| crystal | case | functional | remark | result |
|---|---|---|---|---|
| Rh/o-Hf0.5Zr0.5O2/Rh stack in short circuit ((001)-oriented Pca2_1 film, (111)-oriented metal) | 8-cation-plane slab with ordered cations, fcc Rh epitaxially strained to the slab, atomically abrupt contacts, no domain walls, zero of polarization at cubic fluorite | RPBE on r2SCAN+rVV10 geometries | the same calculation in r2SCAN+rVV10 missed its lab check; the electrode is strained by up to 5.4%; includes any change in the interface's bonding | change in electron Schottky barrier height on polarization reversal (P away from minus toward the electrode) -0.24 eV |
| gas-phase reaction Ir(EtCp)(CO)2 → Ir(CO)2 + EtCp | - | PBE0-D3(BJ) | not checked against measurements; spin-orbit coupling is treated only roughly | bond dissociation energy at 298 K (as an enthalpy) 389.6 kJ mol⁻¹; entropy of reaction, ΔS_rxn (T = 298 K, P = 1 bar) 187 J/(mol K) |